At the optB88-vdW//rev-vdW-DF2 level, the reaction Si2Cl6* → 2 SiCl3* on Si-terminated tetragonal MoSi2(112) precovered with 2.4 (CH3)3CN per nm² (1.65 nm² cell) (remark: the same calculation in rev-vdW-DF2 missed its lab check on clean surfaces' barriers; the clean surface's value is doubtful; only an estimate, as no saddle converged; the clean surface's cell may differ in width; it binds differently on the clean surface) shows a transition-state energy relative to that on the clean surface, both referenced to the gas phase of 0.87 eV.
At the BEEF-vdW on rescaled rev-vdW-DF2 geometries level, subsurface interstitial B under the Cu(110) surface (1.8 B atoms/nm², most stable site 2.15 to 4.3 Å deep) (remark: the same calculation in rev-vdW-DF2 missed its lab check on pure metals) shows a ΔE_abs for BH3(g) → B(abs) + 3/2 H2(g) (negative if exothermic) of 0.79 eV and a relative energy vs. surface B of 0.36 eV.
At the LDA level, a rutile TiO2/HfO2 (101) superlattice (alternating 3 and 1 cation planes, relaxed to zero stress, space group P21/c, ideal rutile axes, single-domain response at constant strain and 0 K) (remark: the same calculation in r2SCAN+rVV10 missed its lab check; the rutile cell can't hold a distortion that may lower it; functionals disagree on whether it's polar; undoped rutile TiO2 comes out much too soft) shows a minimum principal static relative permittivity of 93.9, an intermediate principal static relative permittivity of 260 and a static dielectric constant εs (largest principal component) of 267.
At the RPBE on r²SCAN geometries level, Co migration by the vacancy mechanism in ScAl (Pm-3m) (on Al's site, paired with a vacancy of Al) (remark: not checked against measurements; the whole cell distorts, so it may depend on the cell's size; an upper bound; activation energies built on it missed their lab check) shows an Em (3D) of 2.31 eV and an E_saddle,max (solute hops) − E_min (solute–vacancy pair) of 2.06 eV.
At the PBEsol + non-self-consistent spin-orbit coupling on rescaled r²SCAN geometries level, a free-standing (100) nanofilm (thickness 1.03 nm) of ditantalum silicide (No. 140) (thickness 10 atomic layers, two Si-terminated surfaces, T = 300 K, I ∥ [001]) (remark: not checked against measurements) shows a width-normalized ballistic conductance of 6.28 G₀/nm, a specific ballistic conductance Gb/A of 0.475 ×10¹⁵ S/m², a ballistic conductance per unit area relative to bulk of 1.46 and a CRTA conductivity divided by the bulk value at identical τ of 1.52.
According to r²SCAN+rVV10, a 4-atom Bi cluster on bare β-Si3N4(0001) (lowest heaped or upright form) (remark: the surface is metastable, as it has a lower form) has a minimum Bi–Bi distance within the cluster of 3.02 Å, a min. distance to a surface nitrogen atom of 2.23 Å, a total Bader charge of the cluster of 1.64 e, a net Hirshfeld spin moment of the cluster of 0.0 μB and a cluster/support interaction energy with the isolated cluster kept at its adsorbed geometry (positive for attraction) of 10.04 eV.
According to rev-vdW-DF2, the reaction Ir(Cp)* + H* → Ir* + CpH* on Ir(100) (remark: this method puts whole depositions too far uphill) has a reaction energy with each species adsorbed separately of 0.55 eV.
At the r²SCAN on r²SCAN+rVV10 geometries level, the reaction Si-O + CH3OH → Si-OCH3 + H-O of one molecule with one Si-O bond in Si2N2O (amorphous) (single typical site: bond length 1.64 Å, Si under attack with 1 O and 3 N neighbors, departing O with 2 Si neighbors and a bond angle of 114°) (remark: the same calculation in r2SCAN+rVV10 missed its lab check on reaction energies; a learned potential made the glass; other bonds change too; the attacked bond doesn't fully break) shows a product-state energy with the free molecule plus empty glass as the zero of energy (negative = more stable) of 3.08 eV.